First-principles data

Within scalar-relativistic ωB97M-V, the vanadium–palladium neutral-atom pair in isolation (lowest electronic state found, relative to the separate atoms) (remark: not checked against measurements) is found to have an interaction energy at a separation of 2 Å of -1.049 eV.
the beryllium–thallium neutral-atom pair in isolation (lowest electronic state found, relative to the separate atoms) was studied in scalar-relativistic MP2 (remark: not checked against measurements; lacks spin-orbit coupling, which matters here), where its interaction energy at a separation of 0.7 Å equals 199.4 eV, its interaction energy at a separation of 0.8 Å equals 122.8 eV, its interaction energy at a separation of 0.9 Å equals 77.29 eV, its interaction energy at a separation of 1 Å equals 49.91 eV, its interaction energy at a separation of 1.1 Å equals 32.95 eV and its interaction energy at a separation of 1.2 Å equals 22.07 eV.
an isolated pair of neutral V and Ni atoms (lowest electronic state found, relative to the separate atoms) was studied in scalar-relativistic ωB97M-V (remark: not checked against measurements), where its interaction energy at a separation of 0.5 Å equals 1100.2 eV, its interaction energy at a separation of 0.6 Å equals 560.6 eV, its interaction energy at a separation of 0.7 Å equals 305.5 eV, its interaction energy at a separation of 0.8 Å equals 176.7 eV, its interaction energy at a separation of 0.9 Å equals 104.7 eV and its interaction energy at a separation of 1 Å equals 61.78 eV.
the arsenic–lanthanum neutral-atom pair in isolation (lowest electronic state found, relative to the separate atoms) was studied in scalar-relativistic Hartree-Fock (remark: not checked against measurements), where its interaction energy at a separation of 2.2 Å equals 0.584 eV.
Within scalar-relativistic Hartree-Fock, the rubidium–mercury neutral-atom pair in isolation (lowest electronic state found, relative to the separate atoms) (remark: not checked against measurements) is found to have an interaction energy at a separation of 1.4 Å of 53.20 eV, an interaction energy at a separation of 1.5 Å of 37.47 eV, an interaction energy at a separation of 1.6 Å of 26.85 eV, an interaction energy at a separation of 1.8 Å of 14.53 eV, an interaction energy at a separation of 2 Å of 8.368 eV and an interaction energy at a separation of 2.2 Å of 4.974 eV.
the boron–germanium neutral-atom pair in isolation (lowest electronic state found, relative to the separate atoms) was studied in scalar-relativistic ωB97M-V (remark: not checked against measurements), where its interaction energy at a separation of 0.8 Å equals 70.74 eV, its interaction energy at a separation of 0.9 Å equals 45.18 eV, its interaction energy at a separation of 1 Å equals 29.15 eV, its interaction energy at a separation of 1.1 Å equals 18.61 eV, its interaction energy at a separation of 1.2 Å equals 11.34 eV and its interaction energy at a separation of 1.3 Å equals 6.187 eV.
the nitrogen–xenon neutral-atom pair in isolation (lowest electronic state found, relative to the separate atoms) was studied in scalar-relativistic r²SCAN (remark: not checked against measurements), where its interaction energy at a separation of 1.1 Å equals 46.71 eV, its interaction energy at a separation of 1.2 Å equals 29.20 eV, its interaction energy at a separation of 1.3 Å equals 18.25 eV, its interaction energy at a separation of 1.4 Å equals 11.51 eV, its interaction energy at a separation of 1.5 Å equals 7.391 eV and its interaction energy at a separation of 1.6 Å equals 4.919 eV.
Within scalar-relativistic LDA, the silver–antimony neutral-atom pair in isolation (lowest electronic state found, relative to the separate atoms) (remark: not checked against measurements) is found to have an interaction energy at a separation of 1.4 Å of 44.22 eV, an interaction energy at a separation of 1.5 Å of 27.49 eV, an interaction energy at a separation of 1.6 Å of 16.68 eV, an interaction energy at a separation of 1.8 Å of 5.109 eV, an interaction energy at a separation of 2 Å of 0.239 eV and an interaction energy at a separation of 2.2 Å of -1.699 eV.
Within scalar-relativistic MP2, the molybdenum–lutetium neutral-atom pair in isolation (lowest electronic state found, relative to the separate atoms) (remark: not checked against measurements) is found to have an interaction energy at a separation of 0.9 Å of 342.7 eV, an interaction energy at a separation of 1 Å of 203.4 eV, an interaction energy at a separation of 1.1 Å of 121.9 eV, an interaction energy at a separation of 1.2 Å of 73.38 eV, an interaction energy at a separation of 1.3 Å of 43.90 eV and an interaction energy at a separation of 2.2 Å of -1.099 eV.
Within scalar-relativistic CCSD(T), the rhodium–silver neutral-atom pair in isolation (lowest electronic state found, relative to the separate atoms) (remark: not checked against measurements) is found to have an interaction energy at a separation of 1.6 Å of 14.67 eV, an interaction energy at a separation of 1.8 Å of 5.322 eV, an interaction energy at a separation of 2 Å of 0.929 eV, an interaction energy at a separation of 2.2 Å of -0.948 eV and an interaction energy at a separation of 2.4 Å of -1.590 eV.
Within scalar-relativistic MP2, the chlorine–lanthanum neutral-atom pair in isolation (lowest electronic state found, relative to the separate atoms) (remark: not checked against measurements) is found to have an interaction energy at a separation of 1.5 Å of 21.78 eV, an interaction energy at a separation of 1.6 Å of 12.90 eV, an interaction energy at a separation of 1.8 Å of 2.537 eV, an interaction energy at a separation of 2 Å of -2.428 eV and an interaction energy at a separation of 2.2 Å of -4.628 eV.
Within scalar-relativistic PBE0, the gallium–tin neutral-atom pair in isolation (lowest electronic state found, relative to the separate atoms) (remark: not checked against measurements) is found to have an interaction energy at a separation of 0.7 Å of 729.2 eV, an interaction energy at a separation of 0.8 Å of 449.9 eV, an interaction energy at a separation of 0.9 Å of 279.4 eV, an interaction energy at a separation of 1 Å of 172.2 eV, an interaction energy at a separation of 1.1 Å of 107.1 eV and an interaction energy at a separation of 1.2 Å of 67.61 eV.
Within scalar-relativistic CCSD(T), an isolated pair of neutral Fe and Tl atoms (lowest electronic state found, relative to the separate atoms) (remark: not checked against measurements; lacks spin-orbit coupling, which matters here) is found to have an interaction energy at a separation of 2.4 Å of -0.442 eV.
Within scalar-relativistic r²SCAN, the gallium–tellurium neutral-atom pair in isolation (lowest electronic state found, relative to the separate atoms) (remark: not checked against measurements) is found to have an interaction energy at a separation of 1.4 Å of 28.50 eV, an interaction energy at a separation of 1.5 Å of 17.76 eV, an interaction energy at a separation of 1.6 Å of 10.51 eV, an interaction energy at a separation of 1.8 Å of 2.282 eV, an interaction energy at a separation of 2 Å of -1.318 eV and an interaction energy at a separation of 2.2 Å of -2.659 eV.
the rhodium–bismuth neutral-atom pair in isolation (lowest electronic state found, relative to the separate atoms) was studied in scalar-relativistic r²SCAN (remark: not checked against measurements), where its interaction energy at a separation of 0.4 Å equals 8315.8 eV, its interaction energy at a separation of 0.45 Å equals 5815.5 eV, its interaction energy at a separation of 0.5 Å equals 4200.7 eV, its interaction energy at a separation of 0.6 Å equals 2350.8 eV, its interaction energy at a separation of 0.7 Å equals 1364.4 eV and its interaction energy at a separation of 0.8 Å equals 809.8 eV.
Within scalar-relativistic CCSD(T), the xenon–rhenium neutral-atom pair in isolation (lowest electronic state found, relative to the separate atoms) (remark: not checked against measurements; lacks spin-orbit coupling, which matters here) is found to have an interaction energy at a separation of 2 Å of 7.332 eV, an interaction energy at a separation of 2.2 Å of 3.803 eV, an interaction energy at a separation of 2.4 Å of 2.089 eV, an interaction energy at a separation of 2.6 Å of 1.238 eV, an interaction energy at a separation of 2.8 Å of 0.761 eV and an interaction energy at a separation of 3 Å of 0.463 eV.
the titanium–mercury neutral-atom pair in isolation (lowest electronic state found, relative to the separate atoms) was studied in scalar-relativistic ωB97M-V (remark: not checked against measurements), where its interaction energy at a separation of 1.3 Å equals 49.70 eV, its interaction energy at a separation of 1.4 Å equals 34.10 eV, its interaction energy at a separation of 1.5 Å equals 23.81 eV, its interaction energy at a separation of 1.6 Å equals 16.52 eV, its interaction energy at a separation of 1.8 Å equals 7.966 eV and its interaction energy at a separation of 2 Å equals 3.793 eV.
Within scalar-relativistic LDA, the strontium–ruthenium neutral-atom pair in isolation (lowest electronic state found, relative to the separate atoms) (remark: not checked against measurements) is found to have an interaction energy at a separation of 1.4 Å of 22.98 eV, an interaction energy at a separation of 1.5 Å of 12.24 eV, an interaction energy at a separation of 1.6 Å of 5.592 eV, an interaction energy at a separation of 1.8 Å of -0.599 eV, an interaction energy at a separation of 2 Å of -2.288 eV and an interaction energy at a separation of 2.2 Å of -2.684 eV.
Within scalar-relativistic MP2, the magnesium–titanium neutral-atom pair in isolation (lowest electronic state found, relative to the separate atoms) (remark: not checked against measurements) is found to have an interaction energy at a separation of 1.6 Å of 7.502 eV, an interaction energy at a separation of 1.8 Å of 4.435 eV, an interaction energy at a separation of 2 Å of 2.610 eV, an interaction energy at a separation of 2.2 Å of 1.478 eV, an interaction energy at a separation of 2.4 Å of 0.840 eV and an interaction energy at a separation of 2.6 Å of 0.439 eV.
the silicon–rubidium neutral-atom pair in isolation (lowest electronic state found, relative to the separate atoms) was studied in scalar-relativistic PBE0 (remark: not checked against measurements), where its interaction energy at a separation of 1.1 Å equals 77.18 eV, its interaction energy at a separation of 1.2 Å equals 52.62 eV, its interaction energy at a separation of 1.3 Å equals 35.77 eV, its interaction energy at a separation of 1.4 Å equals 24.36 eV, its interaction energy at a separation of 1.5 Å equals 16.69 eV and its interaction energy at a separation of 1.6 Å equals 11.51 eV.
Within scalar-relativistic ωB97M-V, the arsenic–rhodium neutral-atom pair in isolation (lowest electronic state found, relative to the separate atoms) (remark: not checked against measurements) is found to have an interaction energy at a separation of 1.3 Å of 37.48 eV, an interaction energy at a separation of 1.4 Å of 21.71 eV, an interaction energy at a separation of 1.5 Å of 11.83 eV, an interaction energy at a separation of 1.6 Å of 5.669 eV, an interaction energy at a separation of 1.8 Å of -0.290 eV and an interaction energy at a separation of 2 Å of -1.977 eV.
Within scalar-relativistic MP2, the chlorine–scandium neutral-atom pair in isolation (lowest electronic state found, relative to the separate atoms) (remark: not checked against measurements) is found to have an interaction energy at a separation of 1.6 Å of 2.688 eV, an interaction energy at a separation of 1.8 Å of -2.233 eV and an interaction energy at a separation of 2 Å of -4.197 eV.
an isolated pair of neutral Ne and K atoms (lowest electronic state found, relative to the separate atoms) was studied in scalar-relativistic LDA (remark: not checked against measurements), where its interaction energy at a separation of 1.5 Å equals 7.478 eV, its interaction energy at a separation of 1.6 Å equals 4.908 eV, its interaction energy at a separation of 1.8 Å equals 2.033 eV, its interaction energy at a separation of 2 Å equals 0.799 eV, its interaction energy at a separation of 2.2 Å equals 0.296 eV and its interaction energy at a separation of 2.4 Å equals 0.100 eV.
an isolated pair of neutral Sr and Tl atoms (lowest electronic state found, relative to the separate atoms) was studied in scalar-relativistic ωB97M-V (remark: not checked against measurements), where its interaction energy at a separation of 0.8 Å equals 704.0 eV, its interaction energy at a separation of 0.9 Å equals 434.7 eV and its interaction energy at a separation of 1 Å equals 275.3 eV.
an isolated pair of neutral He and Mg atoms (lowest electronic state found, relative to the separate atoms) was studied in scalar-relativistic Hartree-Fock (remark: not checked against measurements), where its interaction energy at a separation of 0.6 Å equals 64.85 eV, its interaction energy at a separation of 0.7 Å equals 41.40 eV, its interaction energy at a separation of 0.8 Å equals 26.41 eV, its interaction energy at a separation of 0.9 Å equals 17.01 eV, its interaction energy at a separation of 1 Å equals 11.15 eV and its interaction energy at a separation of 1.1 Å equals 7.488 eV.
the chromium–zirconium neutral-atom pair in isolation (lowest electronic state found, relative to the separate atoms) was studied in scalar-relativistic PBE0 (remark: not checked against measurements), where its interaction energy at a separation of 0.25 Å equals 9892.7 eV, its interaction energy at a separation of 0.3 Å equals 6579.3 eV, its interaction energy at a separation of 0.35 Å equals 4387.7 eV, its interaction energy at a separation of 0.4 Å equals 3032.3 eV, its interaction energy at a separation of 0.45 Å equals 2177.0 eV and its interaction energy at a separation of 0.5 Å equals 1597.5 eV.
the calcium–cesium neutral-atom pair in isolation (lowest electronic state found, relative to the separate atoms) was studied in scalar-relativistic ωB97M-V (remark: not checked against measurements), where its interaction energy at a separation of 0.25 Å equals 11141.9 eV, its interaction energy at a separation of 0.3 Å equals 7196.9 eV, its interaction energy at a separation of 0.35 Å equals 4864.8 eV, its interaction energy at a separation of 0.4 Å equals 3429.7 eV, its interaction energy at a separation of 0.45 Å equals 2502.9 eV and its interaction energy at a separation of 0.5 Å equals 1867.9 eV.
Within scalar-relativistic r²SCAN, the hydrogen–silver neutral-atom pair in isolation (lowest electronic state found, relative to the separate atoms) (remark: not checked against measurements) is found to have an interaction energy at a separation of 1.2 Å of -0.475 eV and an interaction energy at a separation of 1.3 Å of -1.523 eV.
a single gas-phase pair of neutral La atoms (lowest electronic state found, relative to the separate atoms) was studied in scalar-relativistic MP2 (remark: not checked against measurements), where its interaction energy at a separation of 0.8 Å equals 791.4 eV, its interaction energy at a separation of 0.9 Å equals 504.9 eV, its interaction energy at a separation of 1 Å equals 336.1 eV, its interaction energy at a separation of 1.1 Å equals 231.8 eV, its interaction energy at a separation of 1.2 Å equals 163.3 eV and its interaction energy at a separation of 1.4 Å equals 82.25 eV.
the potassium–gallium neutral-atom pair in isolation (lowest electronic state found, relative to the separate atoms) was studied in scalar-relativistic r²SCAN (remark: not checked against measurements), where its interaction energy at a separation of 1.8 Å equals 4.908 eV, its interaction energy at a separation of 2 Å equals 2.359 eV, its interaction energy at a separation of 2.2 Å equals 0.974 eV, its interaction energy at a separation of 2.4 Å equals 0.233 eV, its interaction energy at a separation of 2.6 Å equals -0.130 eV and its interaction energy at a separation of 2.8 Å equals -0.432 eV.
Within scalar-relativistic LDA, the technetium–ruthenium neutral-atom pair in isolation (lowest electronic state found, relative to the separate atoms) (remark: not checked against measurements) is found to have an interaction energy at a separation of 0.7 Å of 905.6 eV, an interaction energy at a separation of 0.8 Å of 525.1 eV, an interaction energy at a separation of 0.9 Å of 303.4 eV, an interaction energy at a separation of 1 Å of 177.1 eV, an interaction energy at a separation of 1.1 Å of 103.2 eV and an interaction energy at a separation of 1.2 Å of 58.66 eV.
the iodine–cesium neutral-atom pair in isolation (lowest electronic state found, relative to the separate atoms) was studied in scalar-relativistic ωB97M-V (remark: not checked against measurements), where its interaction energy at a separation of 1.4 Å equals 86.50 eV, its interaction energy at a separation of 1.5 Å equals 62.69 eV, its interaction energy at a separation of 1.6 Å equals 45.50 eV, its interaction energy at a separation of 1.8 Å equals 24.15 eV, its interaction energy at a separation of 2 Å equals 11.81 eV and its interaction energy at a separation of 2.2 Å equals 4.655 eV.